DFT results

At the PBEsol level, the band of the antisymmetric Hf-Cl stretch of Cl bonded to Hf (one mode per cell) at the reacting site before the step O-H* + O-HfCl3* → (O)2HfCl2* + HCl (earlier: HfCl4 binds at O-H and loses Cl as HCl) on surface-hydroxylated α-Al2O3(0001) with bridge-bonded OH at an areal density of 15.3 nm⁻² (supercell cross-section 1.4 nm²) (remark: not checked against measurements; less sure, as it couples to atoms that were held) shows an integrated IR absorption intensity per cell, polarised along the surface normal of 3.7 km/mol.

According to DD-PBE0 on HSE06 geometries, the Hf_Si defect in beta-silicon nitride (No. 176) (charge -1, spin 1/2, about Cs symmetry, nucleus: N with 3 Si at 1.72 to 1.76 Å, 3.19 Å from the atom with the most spin) has an isotropic ¹⁴N hfcc of 34.3 MHz, a ¹⁴N dipolar HFCC A_dip (A∥ = A_iso + 2A_dip) of 1.80 MHz, a ¹⁴N quadrupole coupling constant e²qQ/h of -2.07 MHz and a local spin population from Voronoi analysis of 0.064 electrons.

At the PBEsol (partly with r2SCAN force constants) + T-matrix and Boltzmann transport level, Sn on Mg's site in MgO (Fm-3m) (charge +2, no free-carrier scattering, 1e20 defects/cm³) (remark: the same calculation in r2SCAN missed its lab check on dopants that give free carriers; the defect's scattering is probably a little low) shows a relative reduction in κph (300 K) of 29 % and a thermal resistivity increment ΔW (300 K) of 7.6 m K/kW.

At the ωB97M(2)//PBE0-D3(BJ) level, the gas-phase reaction ZrBr4 + NH3 → ZrBr3(NH2) + HBr (remark: not checked against measurements; the barrier from the reactants' complex may be much higher) shows a ΔH‡ (298 K), one step, relative to separated reactants of 82.5 kJ mol⁻¹.

According to r2SCAN, an O atom (bonded to 3 Ga; 3.71 Å from the defect) at interstitial H (charge -1; as a hydroxyl; nearest metals Ga at 2.4 Å, Zn at 2.5 Å, Zn at 2.5 Å, In at 2.6 Å and Ga at 2.8 Å) in amorphous In-Ga-Zn oxide (In:Ga:Zn = 1:2:1) (remark: such values missed their lab check; a learned potential made the glass; metals trap two of the electrons, and in HSE06 such forms are almost never as stable as charge +1) has a ¹⁷O NMR quadrupolar coupling parameter C_Q of 5.22 MHz and an electric field gradient asymmetry parameter of 0.28.

According to transition-state theory with Eckart tunneling on ωB97M-V//ωB97X-D3(BJ), the gas-phase protolysis IrCp(CO)2 + HCOOH → Ir(HCOO)(CO)2 + CpH (remark: this method missed its lab check on rates; part of the path wasn't followed, so the barrier may be higher) has a log10 of the fraction of collisions leading to reaction at 100 °C (high-pressure limit) of -19.1, a log10 of the fraction of collisions leading to reaction at 200 °C (high-pressure limit) of -16.4, a log10 of the fraction of collisions leading to reaction at 300 °C (high-pressure limit) of -14.6 and a log10 of the fraction of collisions leading to reaction at 400 °C (high-pressure limit) of -13.2.

At the PBEsol ΔSCF on r2SCAN+rVV10 geometries level, a C atom (bonded to 3 H and Si; one of 3 alike) of intact adsorbed SiMe3(NMe2) on fluorinated monoclinic HfO2(-111) with a surface F density of 18.3 × 10¹⁴ cm⁻² (adsorbed at an areal density of 0.76/nm²) (remark: not checked against measurements; the surface is metastable, as it has a lower form; a bond of the surface opens) shows a C 1s CLS (reference: C bonded to 3 H and 1 Si in gaseous TMSDMA) of 1.47 eV.

At the rev-vdW-DF2 level, the reaction NiCp2* → Ni(Cp)* + (Cp)* on Ni/Si-terminated NiSi(111) precovered with 1.9 (Cp) per nm² (1.54 nm² cell) (remark: this method missed its lab check on clean surfaces' barriers; DFT didn't follow the whole path) shows an energy barrier for the surface reaction from the adsorbed initial state of 1.33 eV.

At the rev-vdW-DF2 level, bond scission in MoO(HCl)(NH)Cl2* to give MoO(NH)Cl2* and HCl* on a β-Mo2N(001) slab terminated by Mo and N atoms (remark: this method puts whole depositions too far uphill) shows a surface reaction energy ΔE, each adsorbate in its own cell of -0.08 eV.

According to CCSD(T)//PBE0-D3(BJ), the gas-phase reaction SiH3(NsBu2) + HF → SiH2F(NsBu2) + H2 has a reaction enthalpy ΔHr at T = 298 K of -146.4 kJ mol⁻¹.

According to rev-vdW-DF2, the transition state for diffusion of H into the Ru/Si-terminated CsCl-type RuSi(110) surface (most weakly bound H adatom at a coverage of 9.6 atoms/nm² (7 per cell), the rest remaining adsorbed, between its most stable surface site and its most stable subsurface site within 2.15 Å of the surface) has a signed vertical distance of H above the clean slab's top atoms of -0.14 Å, a distance from the hydrogen atom to its nearest ruthenium neighbor of 1.75 Å, a distance from the hydrogen atom to its nearest silicon neighbor of 1.81 Å, a minimum separation between this H and the remaining H adatoms of 2.90 Å and a Bader charge on H of -0.39 e.

At the r2SCAN level, an In atom (bonded to 6 O; to 5 O without the defect; 3.70 Å from the defect) at an O vacancy holding one H (charge -1; as H on metal; the missing O was bonded to 1 In, 2 Ga and 1 Zn; nearest metals Ga at 1.8 Å, Ga at 2.1 Å, In at 2.3 Å, Zn at 2.4 Å and In at 3.7 Å) in InGaZnO4 with an amorphous structure (remark: not checked against measurements; a learned potential made the glass; metals trap two of the electrons, and in HSE06 such forms are almost never as stable as charge +1; without the cell's charged background, about 0.2 eV higher per unit of positive charge; with the core hole its sign may differ) shows an initial-state In 1s core-level binding energy shift relative to the In average in the defect-free film of -0.48 eV and an initial-state chemical shift of the In 1s XPS binding energy from the same atom's defect-free value of -0.33 eV.

According to PBE0-D3(BJ)//ωB97X-D3(BJ), the gas-phase dissociative electron attachment e⁻ + AsH2(NHtBu) → AsH(NHtBu) + H⁻ (remark: not checked against measurements) has a thermochemical threshold Eth(0 K) of 2.15 eV.

At the ωB97X-D3(BJ) level, the gas-phase ligand exchange RuCp2 + AlH3 → RuHCp + AlH2Cp shows a length of the newly formed Ru–H bond in the first product of 1.66 Å, a Mayer bond order between the newly bonded Ru and H atoms in the first product of 0.91, a first product's Hirshfeld charge on ruthenium of 0.30 e, a r_Al–C (new bond in product 2) of 2.23 Å, an Al-C Mayer BO (bond formed, product 2) of 1.88 and a net charge on Al in the second product from Hirshfeld population analysis of 0.40 e.

At the r2SCAN level, an O atom (bonded to 2 In, 1 Ga and 1 Zn; to 1 In, 1 Ga and 2 Zn without the defect; 2.93 Å from the defect) at an O vacancy (charge 0; the missing O was bonded to 2 In and 1 Ga; nearest metals In at 1.5 Å, In at 1.6 Å, Ga at 2.9 Å, Ga at 3.1 Å and In at 3.4 Å) in amorphous oxide with a metal composition of In:Ga:Zn = 3:1:2 (remark: such values missed their lab check; a learned potential made the glass; it may ionize in a larger cell; includes a lasting rearrangement of the glass) shows a ¹⁷O NMR quadrupolar coupling parameter C_Q of -2.10 MHz and an electric field gradient asymmetry parameter of 0.29.

According to rev-vdW-DF2//r2SCAN+rVV10, the reaction ZrCl3* + F* → ZrFCl3(g) at the added Zr atom (originally bonded to 6 F) on β-ZrF4(100) bearing one additional ZrF4 unit (1.54 nm^2 surface supercell) (remark: not checked against measurements) has a desorption energy of the etching product of 1.18 eV.

According to PBE0-D3(BJ)/SMD//B3LYP-D4, the aqueous cleavage of the Si-F bond of Si(SiH3)3-F (a cluster model of silicon after a halogen's etch) by HO2⁻ (keeping its O-O bond) (3 further explicit waters, etchant at 1 mol/L, associative path) (remark: this method missed its lab check) has a Gibbs free energy of the reactant complex relative to the separated reactants at 25 °C of 20.8 kJ mol⁻¹, a G_rel of the 1st TS (forming Si–O bond, 25 °C, zero at separated reactants) of 39.9 kJ mol⁻¹, a ΔG(separated reactants → intermediate adduct) at 25 °C of -21.6 kJ mol⁻¹, a Gibbs free energy change ΔG on going from the separated reactants to the second TS (Si–F scission) at 25 °C of 6.9 kJ mol⁻¹ and a free energy of the product complex with respect to the isolated reactants at 25 °C of -16.9 kJ mol⁻¹.

At the transition-state theory on rev-vdW-DF2//r2SCAN+rVV10 level, the reaction Hf(OiPr)4 → Hf(OiPr)3* + OiPr* (Hf(OiPr)4 = tetraisopropoxohafnium) at a full inhibitor layer of acetylacetone (enol) (bound by Hacac → C5H7O2* + ½ H2; 2.7 per nm²) on pristine Cu(111) (1.48 nm² periodic slab, gas held at 10 Pa) (remark: not checked against measurements; a product has no bond to the surface, and might desorb; an unconfirmed saddle; includes a rearrangement of the surface; the inhibitors move aside, over an unknown barrier; the product can fall back, so it assumes a further step that takes 1 s; with estimated vibrations) shows a base-10 logarithm of the per-site net rate in s⁻¹ at 150 °C, assuming no competing reactions of -1.1, a base-10 logarithm of the per-site net rate in s⁻¹ at 250 °C, assuming no competing reactions of -2.3 and a base-10 logarithm of the per-site net rate in s⁻¹ at 350 °C, assuming no competing reactions of -4.4.

At the HSE06 on r2SCAN+rVV10 geometries level, Mg-doped, O-deficient tetragonal Hf0.5Zr0.5O2 (P42/nmc) with Mg on 3.12% of cation sites and compensating vacancies on 1.56% of O sites (lattice-matched to the polar phase's (001) plane under 0% biaxial strain, own minimum-energy orientation, cation disorder from a single Zr16Hf15MgO63 SQS) (remark: not checked against measurements) shows a HOMO energy relative to the polar Pca2_1 film, anion-aligned of -0.09 eV and a CBM position referenced to the CBM of the polar Pca21 film, using anion alignment of 0.36 eV.

According to r2SCAN, Ge on Ni's site in NiAl (Pm-3m) (rich limits set by the pure elements or spontaneous vacancies, ignoring other compounds) (remark: not checked against measurements) has a heat of solution of bulk germanium at the Ni-rich limit of 2.52 eV and a heat of solution of bulk germanium at the Al-rich limit of 1.47 eV.

At the B2GP-PLYP-D3(BJ)//ωB97X-D3(BJ) level, allyl cation formation by electron impact in the gas phase (e + Ga(C3H5) → C3H5⁺ + Ga + 2e) (remark: not checked against measurements) shows a thermochemical threshold Eth(0 K) of 10.30 eV.

At the r2SCAN + Boltzmann transport with a constant mean free path level, Zr2CS MAX phase (P63/mmc) (r2SCAN structure) (remark: not checked against measurements) shows an orbital contribution to the transverse MR ratio (3-axis avg., B·λ = 100 T·nm) of 3.2 %, an orbital contribution to the transverse MR ratio (3-axis avg., B·λ = 1000 T·nm) of 100 %, a longitudinal orbital MR ratio [ρ(B) − ρ(0)]/ρ(0) at Bℓ = 100 T nm, three-axis mean of 1.4 % and a longitudinal orbital MR ratio [ρ(B) − ρ(0)]/ρ(0) at Bℓ = 1000 T nm, three-axis mean of 25 %.

According to PBE0-D3(BJ)//ωB97X-D3(BJ), gaseous GaMe3(NCMe) (name: (acetonitrile)trimethylgallium) (remark: not checked against measurements) has a VIE of 8.34 eV, a first adiabatic ionization energy of 7.39 eV, an adiabatic electron affinity (AEA) of 0.27 eV and an anion vertical electron detachment energy (VEDE) of 1.81 eV.

According to B2GP-PLYP-D3(BJ)//ωB97X-D3(BJ), the gas-phase dissociation PH2(SiMe3) → PH2 + SiMe3 (remark: not checked against measurements) has a 0 K bond dissociation energy of 3.17 eV.

According to r2SCAN, a Zn atom (bonded to 4 O; 3.57 Å from the defect) at an O vacancy holding one H (charge +1; as H on metal; the missing O was bonded to 2 Ga and 2 Zn; nearest metals Zn at 1.6 Å, Zn at 1.9 Å, Ga at 3.1 Å, Zn at 3.1 Å and Ga at 3.2 Å) in amorphous Ga-Zn oxide (Ga:Zn = 1:1) (remark: not checked against measurements; a learned potential made the glass; includes a lasting rearrangement of the glass; without the cell's charged background, about 0.2 eV higher per unit of positive charge; with the core hole its sign may differ) has an initial-state Zn 1s core-level binding energy shift relative to the Zn average in the defect-free film of -0.74 eV and an initial-state chemical shift of the Zn 1s XPS binding energy from the same atom's defect-free value of -0.01 eV.

According to binary-encounter-Bethe (BEB) theory on Hartree-Fock orbitals with an ωB97M-V threshold, gaseous GeCl2(SMe2) (name: dichloro(dimethyl sulfide)germanium) (remark: not checked against measurements) has a Maxwellian electron-impact ionization rate coefficient at Te = 2 eV of 5.7e-16 m³/s, a Maxwellian electron-impact ionization rate coefficient at Te = 3 eV of 4.4e-15 m³/s, a Maxwellian electron-impact ionization rate coefficient at Te = 5 eV of 2.8e-14 m³/s and a Maxwellian electron-impact ionization rate coefficient at Te = 10 eV of 1.4e-13 m³/s.

At the ωB97M-V//ωB97X-D3(BJ) level, the dissociative (e,2e) reaction of gas-phase SnCl(NH2) leading to neutral Sn(NH2) and the Cl⁺ ion (remark: not checked against measurements) shows a thermochemical threshold Eth(0 K) of 17.09 eV.

According to HSE06, the Co_i defect in AlSb (aluminum antimonide) (remark: a lower state may be missing; spin-orbit coupling matters here, and is left out; less sure for a partly filled d or f shell; this method missed its lab check) has a (0/+) charge transition level above the VBM of 1.29 eV and a donor ionization energy (0/+) of 0.47 eV.

According to ωB97M-V//PBE0-D3(BJ), the gas-phase reaction MoO(OiPr)4 → MoO(OH)(OiPr)3 + propene (remark: not checked against measurements) has a Δ‡H at 298 K (one step) of 217.8 kJ mol⁻¹, a Δ‡G (one step, 298 K, 1 bar) of 212 kJ mol⁻¹, a Δ‡G (one step, 500 K, 1 bar) of 209 kJ mol⁻¹ and a Δ‡G (one step, 700 K, 1 bar) of 206 kJ mol⁻¹.

At the r2SCAN-D4/SMD//B3LYP-D4 level, aqueous-phase Si–F hydrolysis of SiH3-F by H2O (in neat water with 3 additional explicit waters, associative route) (remark: this method missed its lab check) shows a Gibbs energy of activation at 25 °C taken as the largest increase from the reactants or any preceding minimum of 50.7 kJ mol⁻¹ and a decadic logarithm of the Eyring–Polanyi rate per bond in s⁻¹ at 25 °C in neat water of 3.9.

At the scalar-relativistic r2SCAN level, an isolated pair of neutral Cl and Fe atoms (lowest electronic state found) shows an energy of the second-lowest electron configuration found relative to the lowest at r = 0.7 Å of 0.87 eV, an energy of the second-lowest electron configuration found relative to the lowest at r = 0.9 Å of 0.82 eV, an energy of the second-lowest electron configuration found relative to the lowest at r = 1 Å of 0.86 eV, an energy of the second-lowest electron configuration found relative to the lowest at r = 1.1 Å of 0.26 eV, an energy of the second-lowest electron configuration found relative to the lowest at r = 1.4 Å of 1 eV and an energy of the second-lowest electron configuration found relative to the lowest at r = 1.5 Å of 0.80 eV.

According to r2SCAN+rVV10, anatase TiO2 ((001) film at -1% biaxial strain, space group I41/amd, the ideal anatase cell's axes a ≤ b) (remark: not checked against measurements) has a lattice constant a of 3.737 Å, a b-axis lattice constant of 3.737 Å, a lattice parameter c of 9.675 Å and a V/f.u. of 33.78 Å3.